crystal; space group; case; theory; remark; result
one N atom replacing one O atom in amorphous In-Ga oxide (In:Ga atomic ratio 1:5); -; O site, pre-defect bonds to Ga of 1.85/1.90/1.91 Å, EF = EC, vs. ½N2 and ½O2; r2SCAN; "a learned potential made the glass; not checked against measurements, and a related check on crystals missed; a single hole may be bound too weakly; one site in one model"; energy required to form the defect in charge state 0 4.32 eV
RhOI + I⁻ channel of DEA to gaseous RhOI2; -; -; ωB97M-V//ωB97X-D3(BJ); "not checked against measurements; unsure, as CCSD(T) disagrees"; thermochemical threshold at 0 K -1.29 eV
Al3Sc; Pm-3m; free-standing 0.61 nm thick (100) film, 3 atomic layers, both faces Al-terminated, 300 K, current along [010]; r2SCAN; not checked against measurements; "ballistic conductance per unit width G/W 5.39 G₀/nm; ballistic conductance per unit cross-sectional area 0.681 ×10¹⁵ S/m²; ballistic conductance per area normalized to the bulk value 1.17; bulk-normalized conductivity (CRTA, same τ as bulk) 0.834"
Hf0.5Zr0.5O2 in the polar orthorhombic Pca2_1 structure doped with Ge at 6.25% of cation sites and containing uncompensated O vacancies at 3.12% of O sites; -; σ = 0, single SQS configuration, Hf15Zr15Ge2O62; r2SCAN; not checked against measurements; "a-axis lattice constant 5.286 Å; lattice parameter b 5.040 Å; lattice constant c 5.106 Å"
hydrogen abstraction from NH3* by acac*, yielding NH2* and Hacac*, on Rh(211); -; Hacac: acetylacetone (enol), acac: acetylacetonate; harmonic transition-state theory on r²SCAN+rVV10//rev-vdW-DF2; "the same calculation in rev-vdW-DF2 missed its lab check on barriers; the slab's lower magnetic state isn't used"; base-10 logarithm of the per-site reverse rate constant in s⁻¹ at 300 °C and unit coverages 4.6
W_In with added H near the a-Al2O3/a-In3GaZn2O8 interface; -; z = 6.5 Å into amorphous In3GaZn2O8, with z = 0 at interface 1; HSE06; "one site in one model; not checked against measurements"; reaction energy for defect passivation using H2 molecules as source or sink of atoms, Fermi level at the middle of the amorphous In3GaZn2O8 band gap (exothermic negative) -1.17 eV
Bi_i in amorphous Al2O3; -; cell average, taking the minimum-energy configuration from each cell; r²SCAN+rVV10 on r²SCAN geometries; "not checked against measurements; a learned potential made the glass"; "(+3/+1) CTL above the VBM 1.86 eV; (+1/0) CTL above the VBM 2.92 eV; acceptor ionization energy (0/-1) 3.08 eV"
amorphous Al2O3 with 7.2 OH per nm²; -; reaction SiMe2(NMe2)2 → SiMe2(NMe2)* + NMe2* (SiMe2(NMe2)2 = bis(dimethylamino)dimethylsilane), 1.11 nm² cell; rev-vdW-DF2//r²SCAN+rVV10; "r2SCAN+rVV10 missed its lab check on barriers; one patch of a glass that a learned potential made; other bonds change too; the saddle covers only part of the step; the slab has a lower form"; "activation barrier from the adsorbed state 1.74 eV; transition-state energy relative to the separated reactants 0.48 eV"
Al_i in amorphous MgAl2O4; -; charge state +3, averaged over cells; r2SCAN; a learned potential made the glass; "Bader charge on the aluminum (Al) atom at the migration transition state 2.56 e; total spin magnetic moment at the top of the migration barrier 0 Bohr magnetons; dNN(Al) at the migration transition state 1.78 Å; distortion energy of the amorphous matrix at the saddle point for migration 8.54 eV"
organosilica glass (SiCOH) with Si:CH3 = 3:2 (model composition Si27C18O45H54); -; reaction Si-O + NH3 → Si-NH2 + H-O of one molecule with one Si-O bond, initial state with the molecule next to one representative site: d(Si–O) = 1.61 Å, ∠Si–O–Si = 139°, attacked Si neighbors 4 O, leaving O neighbors 2 Si; r²SCAN+rVV10; the glass is a bond-switching model; "distance between the attacked Si and the leaving O 1.61 Å; d(Si–N) between the attacked atom and the N from the molecule 4.08 Å; distance between the N of the molecule and the transferred H 1.02 Å; interatomic distance between the departing O and the migrating H 4.12 Å"
Zn⁺ + NiPr2 + 2e⁻ product channel in the electron ionization of gas-phase Zn(NiPr2); -; -; B2GP-PLYP-D3(BJ)//ωB97X-D3(BJ); not checked against measurements; thermochemical threshold at 0 K 9.84 eV
clean Mo(110) surface; -; "reaction GaMe3 → GaMe2* + Me* (GaMe3 = trimethylgallium) at a full inhibitor layer of butanethiol (bound by BuSH → C4H9S* + ½ H2; 5.9 per nm²), supercell area of 1.54 nm²"; r²SCAN+rVV10; "not checked against measurements; the inhibitors move aside, over an unknown barrier"; ΔE_rxn (separated reactants → adsorbed products) 1.19 eV
OH-terminated amorphous InGaZnO4 (6.9 OH nm⁻²); -; "surface In atom (bonded to 5 O; 1.4 Å below the surface's top heavy atom)"; HSE06 ΔSCF on r²SCAN+rVV10 geometries; "its lab check passed, but had no case like this; one small patch, and a learned potential made the glass; the surface is metastable, as it has a lower form"; In 3d5/2 core-level shift with respect to the substrate line 0.73 eV
Al; Fm-3m; cleavage through a sheet of Ti on Al sites in the (111) plane, 3.63 Ti per nm² or 1 per 4 primitive cells of the plane, neutral cell, cut between atomic planes 2.30 Å apart; r2SCAN; not checked against measurements; "change in the work of rigid separation from the pure host value, per titanium atom 0.41 eV; critical cleavage stress σc for rigid separation 15.2 GPa; relative change in maximum cleavage stress compared with the pristine crystal 11.3 %"
the gas-phase reaction HfI4 + Si(OH)2(OSiH3)2 → Hf(OSi(OH)(OSiH3)2)I3 + HI; -; "second reactant: a molecular model of a geminal silanol; surface modeled: silica"; ωB97M-V//ωB97X-D3(BJ); "not checked against measurements; another of the model's groups binds in the highest saddle, which may lie too low"; Δ‡H at 298 K (singlet PES, referenced to separated reactants) -25.4 kJ mol⁻¹
(111) surface of silicon with one F atop every top-layer Si atom; -; etch step (*Si)3Si• + COF2(g) → (*Si)3SiF + COF(g) (the dangling bond taking F from COF2), cell area 1.15 nm²; RPBE//r²SCAN+rVV10; "r2SCAN+rVV10 missed its lab check on barriers; semilocal DFT tends to lower or remove radicals' barriers"; "activation energy from the adsorbed state 0.99 eV; transition-state energy relative to the separated reactants 1.08 eV; transition-state energy relative to the adsorbed products 1.32 eV; overall barrier including desorption (largest rise from any state to a later one) 1.08 eV"
amorphous 1:2:1 indium-gallium-zinc oxide; -; "Ga atom (bonded to 4 O; 4.00 Å from the defect) at an O vacancy (charge 0; the missing O was bonded to 3 In and 1 Ga; nearest metals In at 1.3 Å, Ga at 2.0 Å, In at 2.4 Å, In at 2.5 Å and Zn at 3.1 Å)"; LAK on r²SCAN geometries; "such values missed their lab check; a learned potential made the glass"; quadrupole interaction constant C_Q of the ⁷¹Ga nucleus -25.2 MHz
O diffusion into the Ir(111) surface; -; 1.7 O atoms per nm², from the lowest-energy adsorption site to the lowest-energy subsurface site at depth ≤ 2.15 Å; r²SCAN+rVV10 on rescaled rev-vdW-DF2 geometries; -; overall energy barrier without zero-point correction 3.06 eV
t-HfO2 (space group P42/nmc) with uncompensated vacancies on 3.12% of the O sublattice; -; constrained to polar-phase (111) (ε_biaxial = 0%), own most stable orientation, Hf32O62 per cell; r2SCAN; "not checked against measurements; the tetragonal cell is distorted, and is tetragonal only on average"; "short lattice constant of the pseudocubic cell 5.075 Å; intermediate pseudocubic lattice constant 5.092 Å; longest edge of the pseudocubic cell 5.180 Å"
the gas-phase abstraction ScCl3 + H → ScCl2 + HCl; -; -; CCSD(T)//ωB97X-D3(BJ); the same calculation in ωB97M-V missed its lab check on transition metals' reaction enthalpies; enthalpy change of the reaction at 298 K 85.3 kJ mol⁻¹
polar orthorhombic (Pca21) Hf0.5Zr0.5O2 with Y on 6.25% of the cation sites and compensating vacancies on 1.56% of the O sites; -; biaxially strained (-2%) (001) film, single Hf15Zr15Y2O63 SQS, coherent polarization reversal, O-crossing path through Pbcm (cation planes traversed); r²SCAN+rVV10; "this method missed its lab check; real films switch at far lower fields"; "intrinsic coercive field for forward switching, from the steepest slope of the energy path 17.3 MV/cm; intrinsic Ec from the steepest slope of the path (backward) 15.8 MV/cm"
quartz (SiO2); P3221, #154; H-F pair (H_i–F_i), total magnetization (μB): 1 for q = -1, 0 for q = -2; HISS; "one charge is never the lowest (negative U); the pair isn't bound at some charges; such values missed their lab check"; "reorganization energy in charge state -1, from the optimized geometry of charge state -2 2.27 eV; HR factor, q = -1, starting at the q = -2 geometry 71; effective phonon energy ħΩ in charge state -1, along the -1/-2 configuration coordinate 28 meV; reorganization energy in charge state -2, from the optimized geometry of charge state -1 2.71 eV; HR factor, q = -2, starting at the q = -1 geometry 47; effective phonon energy ħΩ in charge state -2, along the -1/-2 configuration coordinate 53 meV"
gaseous AlH2Ph; -; name: dihydrido(phenyl)aluminium; r²SCAN-D4//ωB97X-D3(BJ); not checked against measurements; "vertical ionization energy 9.13 eV; adiabatic IP 8.72 eV; EA_v 0.49 eV; electron affinity (adiabatic) 0.65 eV; anion vertical electron detachment energy (VEDE) 1.23 eV"
amorphous HfO2 surface with an OH density of 6.7 nm⁻²; -; "reaction [C4H9O3P]H* + HfCp(NMe2)3 → [C4H9O3P]Hf(C5H5)(NMe2)2* + HNMe2 (HfCp(NMe2)3 = (cyclopentadienyl)tris(dimethylamido)hafnium) at a full inhibitor layer of butylphosphonic acid (bound by BuPO3H2 + OH* → PC4H10O3* + H2O; 3.3 per nm²), less one molecule per cell,, at a gas pressure of 10 Pa, in a 1.19 nm² simulation cell"; transition-state theory on ωB97M-V//r²SCAN+rVV10; "not checked against measurements; from a constrained structure, not a true saddle; one patch of a glass that a learned potential made; with estimated vibrations"; "log10(net TOF / s⁻¹) at 150 °C, without competing reactions 3.0; log10(net TOF / s⁻¹) at 250 °C, without competing reactions 1.1; log10(net TOF / s⁻¹) at 350 °C, without competing reactions -0.2"
bare Cu(111) versus amorphous SiO2 with 4.1 OH per nm²; -; initial uptake of AlCl3 with no inhibitor, precursor at 10 Pa; transition-state theory on optB88-vdW//r²SCAN+rVV10 (no better than guessing on published processes); "r2SCAN+rVV10 missed its lab check on sticking probabilities; first steps on ideal surfaces, not a film's selectivity; one patch of a glass that a learned potential made; the limits are for a further step that takes 1 s or no time; the reference surface relaxed to a lower form; the slab has a lower form; this approach missed its lab check on selectivity; uptake on Cu(111) may be too high; uptake on SiO2 may be too high"; "lower limit of log10 of the uptake-rate ratio Cu(111)/SiO2 at 150 °C -3.8; lower limit of log10 of the uptake-rate ratio Cu(111)/SiO2 at 250 °C -6.1; lower limit of log10 of the uptake-rate ratio Cu(111)/SiO2 at 350 °C -7.6; upper bound of log_10(r_Cu(111)/r_SiO2), r = uptake rate, at 150 °C 0.0; upper bound of log_10(r_Cu(111)/r_SiO2), r = uptake rate, at 250 °C 0.0; upper bound of log_10(r_Cu(111)/r_SiO2), r = uptake rate, at 350 °C 0.0"
gas-phase dissociative ionization e⁻ + CuCp(SMe2) → CuCp + Me2S⁺ + 2 e⁻; -; -; PBE0-D3(BJ)//ωB97X-D3(BJ); not checked against measurements; thermochemical threshold at 0 K 10.12 eV
wurtzite AlN with In on 25% of the cation sites; -; stress-free, one quasi-random Al36In12N48 cell, single domain; LDA; not checked against measurements; "piezoelectric tensor component e33 1.42 C/m²; piezoelectric tensor component e31 -0.64 C/m²; piezoelectric tensor component e15 -0.41 C/m²; e31,f -1.09 C/m²"
*SiHF3 → *SiF3 + *H over Ru(0001); -; -; harmonic transition-state theory on RPBE//rev-vdW-DF2; "it probably has a faster way to split; no saddle was found on the path; the reactant is unbound in this method, so this means little"; "log10 k_fwd (s⁻¹) at 200 °C 13.0; log10 k_fwd (s⁻¹) at 300 °C 13.1; log10 k_fwd (s⁻¹) at 400 °C 13.1"
gaseous SeO2F2; -; name: difluorodioxoselenium; ωB97X-D3(BJ); -; "zero-point energy EZP 0.329 eV; lowest harmonic vibrational frequency 279 1/cm; highest normal-mode frequency (harmonic) 1126 1/cm"
gas-phase reaction Te(OMe)2 → TeH(OMe) + HCHO; -; -; transition-state theory on PBE0-D3(BJ); not checked against measurements; "base-10 logarithm of the high-pressure limiting rate constant (in s⁻¹) at 200 °C -6.2; base-10 logarithm of the high-pressure limiting rate constant (in s⁻¹) at 300 °C -2.8; base-10 logarithm of the high-pressure limiting rate constant (in s⁻¹) at 400 °C -0.4"
polar o-HfO2 co-doped with cation-site V (3.12%) and anion-site N (1.56%); -; zero external stress, single Hf31VO63N SQS cell, lowest-lying free (unconstrained) switching path found, 32-f.u. cell; r²SCAN+rVV10; -; "volume per cation site (TS) 32.70 Å^3; calculated band-gap energy (at the transition state) 2.52 eV"
aqueous reaction HF + H11N5Si3 (SMILES N[Si]1(N)N[SiH2]N[SiH2]N1) → SiF(NH2)2(NHSiH2NHSiH2NH2); -; 1 M in pure H2O, no dissociation, no explicit solvent waters; ωB97M-V/C-PCM//B3LYP-D4; checked against only a few measurements; Gibbs free energy of reaction at 25 °C -68.6 kJ mol⁻¹